CoNiCu [I4mm, No. 107]
functional: vdW-DF-cx
net magnetic moment μ: 0.72 μ_B/atom

CoPd₅ [Cmmm, No. 65], P = 2.5 GPa
functional: PBEsol
net magnetic moment μ: 0.62 μ_B/atom

Pt₃Ni₄Cu [I4/mmm, No. 139], P = 5 GPa
functional: rVV10
net magnetic moment μ: 0.42 μ_B/atom

VI₅ [P1̄, No. 2], P = 6 GPa
functional: LDA
net magnetic moment μ: 0.05 μ_B/atom

molybdenum dioxide (MoO₂) [Pa3̄, No. 205]
functional: LAK
net magnetic moment μ: 0.67 μ_B/atom

Hf₃V₃GeSi₂ [P6̄2m, No. 189]
functional: PBEsol
net magnetic moment μ: 0.17 μ_B/atom

Fe4TiSnO8 [I-4m2]
functional: r2SCAN
net magnetic moment μ: 0.00 μ_B/atom

PtNi₇ [P6̄m2, No. 187], biaxially strained by +1.2% in the (0001) plane
functional: PBEsol
net magnetic moment μ: 0.60 μ_B/atom

Hf₂NbMn₃ [R3̄m, No. 166]
functional: SCAN
net magnetic moment μ: 0.73 μ_B/atom

MnFe₂PtNi₂ [C2/m, No. 12]
functional: LDA
net magnetic moment μ: 1.50 μ_B/atom

FeIrPtGa [F4̄3m, No. 216]
functional: HSE12s
net magnetic moment μ: 1.25 μ_B/atom

C₁₀H₂₄Cu₂N₄O₈ [P1̄, No. 2], P = 2 GPa
functional: r²SCAN+D3(BJ)+SOC
remark: not the ground state
net magnetic moment μ: 0.04 μ_B/atom

NpCo₂Si₂ [I4/mmm, No. 139]
functional: HSE06
net magnetic moment μ: 0.00 μ_B/atom

Fe2VCSn [P4/mmm]
functional: rMGGAC
remark: not the ground state
net magnetic moment μ: 1.00 μ_B/atom

NiCo2Cu2Al [Imm2]
functional: HSEsol
net magnetic moment μ: 0.78 μ_B/atom

In₂VF₆ [C2/m, No. 12], AFM stacking of FM (110) layers
functional: PBEsol
net magnetic moment μ: 0.00 μ_B/atom

potassium cobalt fluoride (KCoF₃) [P4/mmm, No. 123], under uniaxial strain of -0.75% in the [001] direction
functional: LDA
net magnetic moment μ: 0.00 μ_B/atom

rutile VO2 [P42/mnm], spins up-up-down-down
functional: HSE06
net magnetic moment μ: 0.00 μ_B/atom

TiMnCoGa [F4̄3m, No. 216], biaxially strained by -2.4% in the (001) plane
functional: PBEsol+SOC
net magnetic moment μ: 0.23 μ_B/atom

Cr₃GaTiSe₈ [R3m, No. 160], moments aligned ↑↑↓
functional: LDA
net magnetic moment μ: 0.23 μ_B/atom

ZrIrCo₄ [F4̄3m, No. 216], under uniaxial strain of +1.5% in the [001] direction
functional: r2SCAN
net magnetic moment μ: 1.20 μ_B/atom

Mn₂Rh₅Cu [I4/mmm, No. 139], P = 12 GPa
functional: r2SCAN
remark: not the ground state
net magnetic moment μ: 0.01 μ_B/atom

RuCrSb₂ [Pmc2₁, No. 26], 90° spin-spiral state
functional: PBEsol
net magnetic moment μ: 0.00 μ_B/atom

V₂OH₂F₂ [C2/c, No. 15]
functional: r²SCAN+rVV10
net magnetic moment μ: 0.57 μ_B/atom